Q: What does TASK give for Ga_Hf near the a-HfO2/a-InGaZn4O7 interface (6.1 Å deep in the a-HfO2 layer measured from interface 1, bonded to 7 O) (remark: one site in one model; shallow levels aren't counted; includes a wider rearrangement of the stack)?
A: The stable charge state at the a-InGaZn4O7 VBM is 1 e and the stable defect charge for the Fermi level at the bottom of the conduction band of amorphous InGaZn4O7 is -1 e.

Task: estimate the DFT (r2SCAN) result for near-interfacial V_O in an amorphous Al2O3/InGaZn4O7 bilayer, both layers amorphous (2.2 Å deep in the a-InGaZn4O7 layer measured from interface 1, bonded to 4 Zn) (remark: one site in one model; shallow levels aren't counted; a lower structure may be missing).
Answer: stable charge state at the a-InGaZn4O7 VBM 2 e and stable defect charge for the Fermi level at the bottom of the conduction band of amorphous InGaZn4O7 0.00 e